DFT results

ferroelectric orthorhombic HfO2, complex of Al substituting for Hf and N substituting for O, charge +3, spin 1/2, on the O site with 3 Hf at a mean 2.10 Å, about C1 symmetry, nucleus: Hf with 7 O at 2.06 to 2.29 Å, 3.08 Å from the atom with the most spin / HSE (remark: the electron may be partly the host's own; the isotropic part lacks core polarization) / ¹⁷⁷Hf principal hyperfine coupling constant (smallest in magnitude) 17.5 MHz / ¹⁷⁷Hf principal hyperfine coupling constant (middle by magnitude) 17.7 MHz / ¹⁷⁷Hf principal hyperfine coupling constant (largest in magnitude) 26.1 MHz
ordered Hf0.5Zr0.5O2 [Pc, #7], complex of Ga substituting for Hf and Ta substituting for Hf, polar orthorhombic phase, Hf and Zr in alternate (001) planes, charge -1, spin 1/2, about C1 symmetry, nucleus: Hf with 7 O at 2.04 to 2.26 Å, 3.77 Å from the atom with the most spin / HSE (remark: hardly checked against measurements for such a metal; the isotropic part lacks core polarization) / ¹⁷⁷Hf principal hyperfine coupling constant (smallest in magnitude) 2.01 MHz / ¹⁷⁷Hf principal hyperfine coupling constant (middle by magnitude) 2.19 MHz / ¹⁷⁷Hf principal hyperfine coupling constant (largest in magnitude) 3.26 MHz
α-quartz SiO2 [P3221], B on Si's site next to Hf on Si's site, charge 0, spin 1/2, about C1 symmetry, nucleus: Hf with 4 O at 1.90 to 2.03 Å, part of the defect, 2.03 Å from the atom with the most spin / HSE (remark: the isotropic part lacks core polarization) / ¹⁷⁷Hf principal hyperfine coupling constant (smallest in magnitude) -6.65 MHz / ¹⁷⁷Hf principal hyperfine coupling constant (middle by magnitude) 7.43 MHz / ¹⁷⁷Hf principal hyperfine coupling constant (largest in magnitude) -7.80 MHz
AlN, complex of Hf substituting for Al and an Al monovacancy, charge -1, spin 1/2, about C1 symmetry, nucleus: Hf with 5 N at 1.93 to 2.54 Å, part of the defect, 4.3 Å from the atom with the most spin / HSE (remark: the isotropic part lacks core polarization) / ¹⁷⁷Hf principal hyperfine coupling constant (smallest in magnitude) -0.08 MHz / ¹⁷⁷Hf principal hyperfine coupling constant (middle by magnitude) -0.39 MHz / ¹⁷⁷Hf principal hyperfine coupling constant (largest in magnitude) -0.54 MHz
alpha-quartz GeO2 [P3_121, #152], complex of F substituting for O and Hf substituting for Ge, charge 0, spin 1/2, about C1 symmetry, nucleus: Hf with 3 O at 1.90 to 1.93 Å and 1 F at 1.97 Å, part of the defect, 3.17 Å from the atom with the most spin / HSE (remark: this charge is never the stable one; the isotropic part lacks core polarization) / ¹⁷⁷Hf principal hyperfine coupling constant (smallest in magnitude) 39.8 MHz / ¹⁷⁷Hf principal hyperfine coupling constant (middle by magnitude) 39.9 MHz / ¹⁷⁷Hf principal hyperfine coupling constant (largest in magnitude) 54.7 MHz